ωB97M-V/SMD//B3LYP-D4 with no outer waters predicts that aqueous [Pt(C2H6NO)(OH)3(H2O)] (octahedral, singlet, ligand bound by 1 alcohol O and 1 amine N; ligand, in any protonation state: ethanolamine) has a Wiberg bond order from Pt to the ligand's alcohol O of 0.60, a Wiberg bond order from Pt to the ligand's amine N of 0.41, a lowest Wiberg bond order from Pt to hydroxide of 0.45, a highest Wiberg bond order from Pt to hydroxide of 0.48 and a Wiberg bond order from Pt to water of 0.27.